Computed values

MACE-MPA-0 (machine-learned potential) predicts that the zirconium cobalt germanide Zr2CoGe2 (C2/m) has a lowest q = 0 optical phonon frequency ν_opt (minus sign if imaginary) of 72.77 cm^-1. MACE-MPA-0 (machine-learned potential) predicts that HfTiGe2O8 (C2/m) has a ΔE_f of -2.57 eV/atom. r²SCAN+D3(BJ) gives Ag2S3 (R-3m) (at 5 GPa) a N(E) within ~0.2 eV of E_F of 0.402 states/eV per atom. rVV10 predicts that C2H2N4O12 (P2_1/c) (biaxially strained by -1.2% in the (010) plane) has a hole effective mass m_h* harmonically averaged over directions of 3.342 m_0, an E(ε) − E(0) of 0.254 meV/atom and a direction-averaged in-plane stress σ_ip (positive for tension) of -0.293 GPa. r²SCAN+D3(BJ) gives La2SiBr2 (P-3m1) an average volume per atom of 33.2 Å³ per atom. HSE06+D3 predicts that As2S2Se (R-3m) (+1.5% biaxial strain in the (0001) plane, other dimensions held) has a calculated energy gap of 1.16 eV. As measured, unstrained As2S2Se (amorphous) has an optical gap of 1.79 eV (298 K, photon energy where absorption coefficient is about 8 cm-1, optical transmission). DFT-LDA gives Cu2ZnGeS3Te (P1) (6 GPa) a calculated energy gap of 0.15 eV. GGA-PBEsol predicts that the yttrium nickel boride YNi4B (P6/mmm) has a N(E) within ~0.4 eV of E_F of 0.584 states/eV per atom. r²SCAN gives MnAu6Zn (C2/m) a net magnetic moment μ of 0.54 μ_B/atom. r²SCAN predicts that Bi2GaS4Cl (C2/m) (1.5 GPa) has a hole effective mass m_h* harmonically averaged over directions of 0.692 m_0. r²SCAN gives Cd5Zn2S6Se (R3m) ([0001] axis strained uniaxially by -3%) a hole effective mass m_h* harmonically averaged over directions of 0.537 m_0, an E(ε) − E(0) of 5.714 meV/atom and a uniaxial stress (+ tensile, − compressive) of -2.342 GPa. r²SCAN predicts that MgCd3Zn2Se6 (Cm) (-1.5% biaxial strain in the (001) plane) has a distance from Mg to its farthest first-shell neighbor of 2.628 Å and an ε_⊥ (normal to the (001) plane) of 1.690 %. r²SCAN gives the molybdenum antimonide Mo5Sb4 (I4/m) a ΔE_f of 0.05 eV/atom. GGA-PBEsol gives the zirconium nickel germanide ZrNiGe (Pnma) ([100] axis strained uniaxially by +1%) an average volume per atom of 15.3 Å³ per atom. mBEEF gives cubic SrTiO3 (Pm-3m) (biaxially strained by +1.2% in the (111) plane) an E(ε) − E(0) of 3.584 meV/atom and a direction-averaged in-plane stress σ_ip (positive for tension) of 4.441 GPa. HSE06+D3 gives BSe (R-3m) (1 GPa) a conduction-band effective mass of 0.33 m_0.